Computed values

Within HSE03, ordered Al0.5In0.5P in Cm, monoclinic (remark: doubtful: it includes the strain energy of another functional's geometry) is found to have a mixing energy relative to InP and AlP in the P63mc structure of 4.679 meV per atom.